Simulation summary

HSE06+D3(BJ) predicts that a neutral In vacancy (next to 1 Ga and 3 Te) in ordered In0.5Ga0.5Se0.5Te0.5 in R3m (32-atom simulation cell) has a calculated HOMO-LUMO gap of 0.000 eV.
HSE06 gives Se substituting for Si (site 1 of 7) in 21R-SiC in R3m (3.57% Se) a calculated HOMO-LUMO gap of 0.000 eV.
rev-vdW-DF2 predicts that Ca2CdSbBi in Cmc2_1 has a calculated HOMO-LUMO gap of 0.074 eV.
r2SCAN predicts that H4Mn2P2SO9 in P1 (far pair) (remark: not the ground state) has a calculated HOMO-LUMO gap of 0.494 eV.
HSE06 gives a neutral S vacancy in Y2SSeH2 in P-3m1 (24-atom simulation cell) a calculated HOMO-LUMO gap of 1.238 eV.
LDA predicts that a substitutional Pb impurity at the Ga site (site 5 of 7) in ordered Ga0.875Al0.125Te0.5Se0.5 in P3m1 (substituted fraction x = 1/21) has a calculated HOMO-LUMO gap of 0.000 eV.
TM predicts that Ti substituting for Ta in TaNb5As2P4 in P1 (1 in 4) has a calculated HOMO-LUMO gap of 0.000 eV.
r2SCAN gives neutral Ga on the Ir site (site 1 of 2) in Sc5Ir4Ga in P4/mmm (40-atom simulation cell) a calculated HOMO-LUMO gap of 0.000 eV.